DFT results

hybrid DFT (HSE06) run on Al4Co5Si (space group P4/mmm) (remark: doubtful) finished: minimum optical phonon frequency ω_min at the Γ point (imaginary modes negative) = 101.3 1/cm